Calculated properties

orthorhombic SnCuAg2 [Pmmn], (100) surface plane, 9.2 Å thick layer / PET-OMat-S (machine-learned potential) / surface energy per unit area: 0.64 J/m²
rhombohedral caesium hexafluorobromate [R-3m], (11-20) surface plane, 11.5 Å thick layer / r2SCAN-L (remark: doubtful: it includes the strain energy of another functional's geometry) / surface energy per unit area: 0.12 J/m²
hexagonal Zr4C2SbS [P-6m2], (11-20) surface plane, 6.8 Å thick layer / PET-OMat-S (machine-learned potential) / surface energy per unit area: 1.82 J/m²
tetragonal CoRh4Ir5 [P4/mmm], (101) surface plane, 10.6 Å thick layer / r²SCAN (remark: doubtful) / surface energy per unit area: 2.75 J/m²
tetragonal Ru3W [I4/mmm], (100) surface plane, 5.7 Å thick layer / TM (remark: doubtful: it includes the strain energy of another functional's geometry) / surface energy per unit area: 3.79 J/m²
orthorhombic CuZrLa [Cmcm], (001) surface plane, 4.9 Å thick layer / SOGGA (remark: doubtful: it includes the strain energy of another functional's geometry) / surface energy per unit area: 1.28 J/m²
tetragonal Ni2ScP2 [I4/mmm], (100) surface plane, 5.6 Å thick layer / HSE06 (remark: doubtful: it includes the strain energy of another functional's geometry) / surface energy per unit area: 1.71 J/m²
trigonal Bi2AcLi2K [P-3m1], (11-20) surface plane, 7.3 Å thick layer / HSE06 / surface energy per unit area: 0.61 J/m²
CaPtPdGa5 [Imm2], (100) surface, 9.8 Å film / SevenNet-l3i5 (machine-learned potential) / surface energy per unit area: 0.69 J/m²
rhombohedral magnesium hafnate [R-3], (10-11) surface plane, 17.5 Å thick layer / LDA (remark: doubtful: it includes the strain energy of another functional's geometry) / surface energy per unit area: 1.73 J/m²
orthorhombic SnGaAg2Sr [Imm2], (010) surface plane, 6.7 Å thick layer / PBEsol / surface energy per unit area: 0.84 J/m²
orthorhombic SnKH [Ama2], (100) surface plane, 11.7 Å thick layer / PBEsol / surface energy per unit area: 0.45 J/m²
BaIrRh2In4 [R-3m], (10-10) surface, 6.5 Å film / TM (remark: doubtful: it includes the strain energy of another functional's geometry) / surface energy per unit area: 1.43 J/m²
tetragonal Hf2Ge [I4/mcm], (101) surface plane, 6.1 Å thick layer / MS-B86bl (remark: doubtful: it includes the strain energy of another functional's geometry) / surface energy per unit area: 2.09 J/m²
tetragonal Mg4Sr [I4/m], (101) surface plane, 12.8 Å thick layer / PET-OMAD-S (machine-learned potential) / surface energy per unit area: 0.74 J/m²
C14 Cr2Ti [P63/mmc], (10-10) surface plane, 8.4 Å thick layer / PBEsol / surface energy per unit area: 3.08 J/m²
orthorhombic Co3Si [Pmmn], (100) surface plane, 7.9 Å thick layer / WC (remark: doubtful: it includes the strain energy of another functional's geometry) / surface energy per unit area: 2.20 J/m²
tetragonal Ni4CoFe5 [P4/mmm], (110) surface plane, 5.2 Å thick layer / PET-OMat-S (machine-learned potential) / surface energy per unit area: 2.47 J/m²
tetragonal Pd2Nb [I4/mmm], (110) surface plane, 11.8 Å thick layer / PBEsol / surface energy per unit area: 1.94 J/m²
hexagonal Mg2Ba [P63/mmc], (10-10) surface plane, 5.7 Å thick layer / PBEsol / surface energy per unit area: 0.52 J/m²
Ag8Ga [I4/mmm], (100) surface, 8.5 Å film / SevenNet-l3i5 (machine-learned potential) / surface energy per unit area: 0.85 J/m²
monoclinic Zn4CdS2Te3 [Cm], (010) surface plane, 4.2 Å thick layer / optPBE-vdW (remark: doubtful: it includes the strain energy of another functional's geometry) / surface energy per unit area: 0.31 J/m²
orthorhombic ZnTa2Ti2 [Fmmm], (100) surface plane, 3.5 Å thick layer / PBEsol / surface energy per unit area: 2.24 J/m²
orthorhombic Co5FeMn6 [Immm], (001) surface plane, 17.8 Å thick layer / PBEsol / surface energy per unit area: 2.79 J/m²
rhombohedral InCuAgPd2 [R3m], (11-20) surface plane, 8.7 Å thick layer / PBEsol (remark: doubtful: the cells may differ in a second way, such as a distortion that only some of them made, so their differences needn't come from the stated change) / surface energy per unit area: 0.76 J/m²
Ru4CuAl5 [P4/mmm], (101) surface, 11.8 Å film / PBEsol / surface energy per unit area: 2.81 J/m²
rhombohedral BiInTe2 [R3m], (11-20) surface plane, 11.0 Å thick layer / r²SCAN / surface energy per unit area: 0.28 J/m²
orthorhombic Nb3TaC2 [Pmn21], (100) surface plane, 9.2 Å thick layer / LDA (remark: doubtful: it includes the strain energy of another functional's geometry) / surface energy per unit area: 3.69 J/m²
TiTaMo4 [Cmmm], (100) surface, 6.7 Å film / EAM (force field) / surface energy per unit area: 1.99 J/m²
monoclinic TiZr2HfN4 [C2/m], (010) surface plane, 6.3 Å thick layer / r2SCAN+D3(BJ) (remark: doubtful: it includes the strain energy of another functional's geometry) / surface energy per unit area: 3.26 J/m²
hexagonal AgPd3 [P63/mmc], (0001) surface plane, 4.6 Å thick layer / r²SCAN / surface energy per unit area: 1.33 J/m²
tetragonal AgZr4Hf [P4/mmm], (110) surface plane, 8.8 Å thick layer / HISS (remark: doubtful: it includes the strain energy of another functional's geometry) / surface energy per unit area: 1.71 J/m²